Calculated properties

| Crystal | Symmetry | System | Functional | Remark | Result |
|---|---|---|---|---|---|
| reaction Ir(acac)3* → Ir(CH3C(O)CC(CH3)O)(acac)2* + H* on Ir(211) predosed with 5.5 CH3 per nm² | - | 1.82 nm² cell, acac: acetylacetonate | harmonic transition-state theory on rev-vdW-DF2 | this method missed its lab check on clean surfaces' barriers; may be too fast, as any rise to the separated fragments isn't counted | log10(k1/s⁻¹), forward step, T = 200 °C 5.1; log10(k1/s⁻¹), forward step, T = 300 °C 6.5; log10(k1/s⁻¹), forward step, T = 400 °C 7.5 |
| α-cristobalite SiO2(101) with 4.9 single silanols per nm² | - | reaction B-O-H* + TiCl4 → B-O-TiCl3* + HCl (next cycle's ligand exchange; following O-H* + BCl3 → O-BCl2* + HCl and then O-BCl2* + H2O → O-BCl(OH)* + HCl and then O-BCl(OH)* + H2O → O-B(OH)2* + HCl; the grafted B is bonded to one O of the surface), 1.63 nm² cell | HSE06-D3(BJ)//r2SCAN+rVV10 | - | vacuum-referenced LUMO level of the slab after the step and desorption of any gaseous product -4.06 eV |
| cubic platinum dialuminide (PtAl2) | No. 225 | fluorite-type structure, under a constant hydrostatic pressure of 8 GPa, in tension along [100], other stresses relaxed, stress and strain counted from the hydrostatic state | DFT (r2SCAN) | past the first instability in r2SCAN | true stress at 55% elongation 46.9 GPa; true stress at 57.5% elongation 47.0 GPa; true stress at 60% elongation 46.7 GPa; true stress at 62.5% elongation 46.1 GPa; true stress at 65% elongation 45.0 GPa |
| wurtzite aluminum nitride | No. 186 | Mo-for-Al substitution (Mo_{Al}), charge +2, spin 1/2, about Cs symmetry, nucleus: Mo with 4 N at 1.88 to 1.95 Å, part of the defect and with the most spin | hybrid DFT (HSE06) | not checked against measurements | eQV_zz/h for ⁹⁵Mo -6.15 MHz; EFG asymmetry parameter η 0.34 |
| gaseous ZnHMe | - | name: hydrido(methyl)zinc | binary-encounter-Bethe (BEB) theory on Hartree-Fock orbitals with an ωB97M-V threshold | this method missed its lab check | maximum total electron-impact ionization cross section 6.42 Å² |
| splitting of an acac ligand from adsorbed Ru(acac)3, giving adsorbed Ru(acac)2 and co-adsorbed acac, on the ruthenium (10-15) surface precovered with 5.9 NH per square nanometre | - | 1.69 nm² cell, acac: acetylacetonate | harmonic transition-state theory on r2SCAN+rVV10//rev-vdW-DF2 | the same calculation in rev-vdW-DF2 missed its lab check on clean surfaces' barriers; the layer rearranges into a higher form than its reference, and a lower one may exist; the search may have missed a lower arrangement of the layer; may be too fast, as any rise to the separated fragments isn't counted | log10(k1/s⁻¹), forward step, T = 200 °C 9.3; log10(k1/s⁻¹), forward step, T = 300 °C 9.9; log10(k1/s⁻¹), forward step, T = 400 °C 10.4; log10 γ (reaction probability per gas-phase collision with the surface, no blocking by the layer, 300 °C) 0.0 |
| amorphous oxide of In and Zn in the atomic ratio 1:5 | - | 13 O atoms (those within 4 Å of the defect) at interstitial H (charge -1; as H on metal; nearest metals In at 1.8 Å, Zn at 2.7 Å, In at 2.8 Å, Zn at 2.9 Å and Zn at 2.9 Å) | DFT (r2SCAN) | not checked against measurements; a learned potential made the glass; usually not the lowest form at this charge; includes a lasting rearrangement of the glass; without the cell's charged background, about 0.2 eV higher per unit of positive charge | mean O 1s binding energy shift in the initial-state approximation, relative to the same atoms without the defect -0.04 eV |
| amorphous oxide of Ga and Zn in the atomic ratio 5:1 | - | Ga atom (neighbours O at 1.87, 1.92, 1.96 and 1.97 Å; H at 1.69 Å; nearest metal Zn at 2.77 Å; 1.69 Å from the defect) at an O vacancy holding two H (charge 0; as two H on metals; the missing O was bonded to 3 Ga; nearest metals Ga at 1.8 Å, Ga at 2.1 Å, Ga at 2.2 Å, Ga at 3.1 Å and Zn at 3.4 Å) | HSE06 on r2SCAN geometries | such values missed their lab check; a learned potential made the glass | ⁷¹Ga QCC (C_Q) 16.4 MHz; EFG asymmetry parameter η 0.52 |
| ZB indium phosphide | - | Bi-for-In substitution (Bi_{In}), in its lowest form at each charge | hybrid DFT (HSE06) | - | relaxation volume for q = +2, EF at the VBM 11.8 Å³; relaxation volume of the defect with charge +2, electron chemical potential at the CBM 40.1 Å³; strain derivative of the defect formation energy, dE_f/dε, for biaxial tension in the (001) plane, q = +2, EF at the VBM -47 meV/%; strain coefficient of the formation energy for uniaxial stress along [110], tension positive, charge state q = +2, EF = VBM -23 meV/% |
| polar orthorhombic HfO2 (space group 29) with cation-site Eu at 18.8% and compensating O vacancies on 4.69% of the O sublattice | - | stress-free, one quasi-random Hf26Eu6O61 cell | r2SCAN+rVV10 | the polar phase is strongly distorted; a more distorted form of the stress-free polar phase is lower | volume per cation 34.58 Å³; mean displacement of the anions along the polar axis from the cubic fluorite positions 0.186 Å |
| corundum (alumina) | - | Zn–Zr complex (Zn_{Al}–Zr_{Al}), in its lowest form at each charge | DD-r2SCAN | not checked against measurements | relaxation volume in charge state 0 15.8 Å³; strain derivative of the formation energy in charge state 0 under tensile biaxial strain in the (001) plane -490 meV/%; formation energy change per unit tensile strain under [100] uniaxial stress, defect charge 0 -173 meV/% |
| GaAlAs2:Cd (P-4m2, [Cd] = 6.8×10²⁰ cm⁻³, 6.25% of Ga sites) | - | ordered alloy, periodic array of neutral dopants, at the undoped r2SCAN lattice, no spin-orbit coupling | TASK on r2SCAN geometries | not checked against measurements | doping-induced shift of the lowest level of the split conduction band edge 0.036 eV; unfolded spectral weight of the lowest component of the split conduction band minimum 49 %; energy of the second-lowest split conduction-band-edge level in the doped crystal relative to the undoped edge 0.085 eV; fraction of conduction-band-edge spectral weight in the second lowest of the split levels 33 %; energy shift upon doping of the third-lowest level of the split conduction band minimum 0.501 eV; spectral weight of the third-lowest level into which the conduction band edge splits 10 % |
| PDMAT adsorption on bare Pd(111) | - | coverage 0.95 per nm², intact | r2SCAN+rVV10 | partly dissociated, with a bond stretched by over 18% | length of the shortest adsorbate-to-surface Ta-Pd bond 2.79 Å; length of the shortest adsorbate-to-surface N-Pd bond 2.08 Å; maximum change in Ta–N bond length upon adsorption 0.380 Å; maximum change in C–N bond length upon adsorption 0.024 Å; maximum change in C–H bond length upon adsorption 0.019 Å |
| gaseous VO(OH) | - | name: hydroxooxovanadium | binary-encounter-Bethe (BEB) theory on G0W0 levels//ωB97X-D3(BJ) | not checked against measurements | total electron-impact ionization cross section Q_ion(10 eV) 0.0985 Å²; total electron-impact ionization cross section Q_ion(12 eV) 0.363 Å²; total electron-impact ionization cross section Q_ion(15 eV) 1.44 Å²; total electron-impact ionization cross section Q_ion(20 eV) 3.07 Å²; total electron-impact ionization cross section Q_ion(30 eV) 5.25 Å²; total electron-impact ionization cross section Q_ion(50 eV) 7.23 Å² |
| InN (P63mc) with Te on 2.78% of the N sites (8.9×10²⁰ cm⁻³) | - | periodic array of neutral dopants, at the undoped r2SCAN lattice, no spin-orbit coupling | DFT (r2SCAN) | not checked against measurements | number of conduction electrons per impurity atom 1 |
| amorphous In-Ga oxide (In:Ga = 3:1) | - | O atom (bonded to 2 In and 1 Ga at 1.83 to 2.17 Å), defect-free, quenched sample 6 | LAK on r2SCAN geometries | such values missed their lab check; a learned potential made the glass | ¹⁷O C_Q 4.64 MHz |
| decomposition of adsorbed Mo(NH)(PF3) to adsorbed Mo(PF3) and NH over the Mo/N-terminated (001) surface of β-Mo2N | - | - | RPBE//rev-vdW-DF2 | close to its periodic image, so may depend on the cell's size; only an estimate, as no saddle converged | activation energy from the adsorbed reactant 0.33 eV |
| otherwise H-covered diamond(001)-2×1 | - | reaction H2O(g) → OH* + H* (dissociative adsorption) at the two atoms of one dimer (bare C and bare C), 1.01 nm² cell | r2SCAN+rVV10 | this method missed its lab check on barriers | energy barrier measured from the adsorbed state 0.93 eV; transition-state energy relative to the separated reactants 0.59 eV; reverse barrier 3.62 eV |
| atomic F adsorbate on Si-terminated tetragonal WSi2(112) with a preadsorbed F density of 9.6 per nm² | - | 1.24 nm² cell | RPBE//rev-vdW-DF2 | the same calculation in rev-vdW-DF2 missed its lab check on clean surfaces; the surface itself rearranges; may include a further rebuilding of the surface | adsorption energy (negative values indicate binding) -4.28 eV; adsorption energy difference from the bare surface (positive if weaker) 0.98 eV |
| cubic Mg3CdTe4 | No. 215 | Hf-for-Mg substitution (Hf_{Mg}), an ordered alloy | G0W0 from r2SCAN + r2SCAN+rVV10 relaxation energies | spin-orbit coupling matters here, and is left out; less sure for a partly filled d or f shell; the host's gap may be too narrow; not converged with the cell's size; not checked against measurements | (+/2+) defect level above the top of the valence band 1.90 eV; (0/+) defect level above the top of the valence band 2.49 eV; (−/0) defect level above the top of the valence band 3.02 eV |
| O-deficient orthorhombic Pca2_1 HfO2 with uncompensated vacancies on 3.12% of the O sites | - | clamped to the polar phase's (111) plane at +2% biaxial strain, in its own lowest orientation, Hf32O62 cell | DFT-LDA | not checked against measurements | energy relative to the polar orthorhombic Pca2_1 film 0.0 meV per formula unit |
| (CH3)3CNH2* → CH3C(CH2)(CH3)NH2* + H* on Mo(110) precovered with 5.3 I/nm² | - | 1.12 nm² cell | RPBE//rev-vdW-DF2 | any barrier to entering the layer is left out | saddle-point energy with respect to the gaseous reactant 2.02 eV |
| Al on Hf's site near the interface of monoclinic HfO2(001) on amorphous SiO2 | - | 0.6 Å into the monoclinic HfO2 from interface 2, at a site bonded to 7 O | hybrid DFT (HSE06) | one site in one model; involves a charge at which the stack's own anions bond to each other; this method missed its lab check | trap level Et(+1/0) above EV of monoclinic HfO2 1.02 eV; EC(m-HfO2) − E(+1/0) 4.66 eV; Fermi level above the amorphous SiO2 VBM at which charge states +1 and 0 have equal formation energy 1.63 eV; (+1/0) charge transition level below the CBM of amorphous SiO2 5.84 eV |
| h-BN | P63/mmc | N on B's site next to a vacancy of B, at the measured lattice, charge +1, spin 1, about C2v symmetry | r2SCAN on HSE06 geometries | - | total spin population on the B atoms 0.29 electrons; total spin population on the N atoms 1.71 electrons |
| RhH(PF3)4* → Rh(PF3)4* + H* on Rh(111) already carrying 5.7 × 10¹⁴ NH/cm² | - | 1.57 nm² cell | optB88-vdW//rev-vdW-DF2 | the same calculation in rev-vdW-DF2 missed its lab check on clean surfaces' barriers; an adsorbed state may be short-lived | activation energy from the adsorbed reactant 0.10 eV |
| Ga3AlP4 | P-43m | Pd on Ga's site, an ordered alloy, in the growth that favours it most, with chemical potentials relative to the elements of -0.74 eV for Pd and -0.68 eV for Ga | r2SCAN with HSE06 band edges | not converged with the cell's size; not checked against measurements | formation energy E_f of the defect with charge +2 for a Fermi level at the top of the valence band 1.89 eV |
| amorphous InGaZnO_x (In/Ga/Zn molar ratio 4/1/1) | - | Ga atom (with a share of the trapped electrons; neighbours O at 1.88, 1.89 and 1.90 Å; nearest metal In at 2.73 Å; 1.61 Å from the defect) at an O vacancy (charge 0; the missing O was bonded to 2 In and 1 Ga; nearest metals Ga at 1.6 Å, In at 1.8 Å, In at 2.5 Å, In at 3.3 Å and In at 3.5 Å) | HSE06 on r2SCAN geometries | such values missed their lab check; a learned potential made the glass | ⁷¹Ga QCC (C_Q) 10.3 MHz; EFG asymmetry parameter η 0.50 |
| added Hf atom in a-W36Si14N50 | - | relaxed from the largest voids, mean over sites | RPBE on r2SCAN geometries | the same calculation in r2SCAN missed its lab check; a learned potential made the glass; single hops understate the barrier to diffusion | energy barrier of the most facile single hop 2.45 eV |
| LiAl | Fd-3m | interstitial N next to a vacancy of Li, in a hole beside the vacant site | DFT (r2SCAN) | - | relaxation volume V_rel calculated with a supercell of 256 lattice sites 8.2 Å³; separation between the defect atom and its nearest Al neighbour 1.81 Å; d(N–vac) 2.84 Å |
| monoclinic zirconia | - | Ge–vacancy complex (Ge_{Zr}–V_{O}), charge +1, spin 1/2, on the O site with 3 Zr at a mean 2.09 Å, about C1 symmetry, nucleus: O with 1 Ge at 1.87 Å and 3 Zr at 2.19 to 2.34 Å, 1.87 Å from the atom with the most spin | hybrid DFT (HSE06) | this charge is never the stable one | ¹⁷O principal hyperfine coupling constant (smallest in magnitude) -7.63 MHz; principal component of A(¹⁷O) with the second-largest magnitude -7.72 MHz; ¹⁷O principal hyperfine coupling constant (largest in magnitude) -20.3 MHz; core spin-polarisation contribution to A_iso(¹⁷O) 2.91 MHz |
| aniline adsorbed on Ge(100)-(2×1), with one SH and one H on each dimer, and every SH on the same side of the row | - | coverage 0.78 per nm², intact | r2SCAN+rVV10 | - | d_min(H···S) for N-H···S hydrogen bonds donated by the adsorbate 2.60 Å |
| Pca2_1 Hf0.5Zr0.5O2 (010) slab in vacuum (4 cation layers) | - | polar axis c, Hf and Zr in alternate planes, bare | HSE06 on r2SCAN+rVV10 geometries | not checked against measurements; it may have no barrier to the lower form; only metastable | surface energy γ (mean of both faces) 1.81 J/m2; energy measured from that of the bulk P21/c monoclinic structure 816.7 meV per cation; vacuum-level difference ΔE_vac between the two sides (absolute value) 0.00 eV |